1. Cd2Hg2MgZn5Se10 (#6): vdW-DF3-opt2 (remark: doubtful: it includes the strain energy of another functional's geometry) ΔH_mix relative to CdHgZn3Se5 (R3m) and CdHgMg3Se5 (R3m) 3.934 meV/atom